Calculated properties

We ran RPBE on r2SCAN geometries on substitutional Hf on the Cu site at the maximum of the generalized stacking fault energy (GSFE) curve for 1/2[1-10] slip on the (110) plane in Cu in Fm-3m (remark: not checked against measurements; the reference site may not be converged) and found that its segregation energy at the site closest to the fault plane (negative = bound) is -0.185 eV and its E_seg at the most stable site near the fault, negative for binding is -0.223 eV.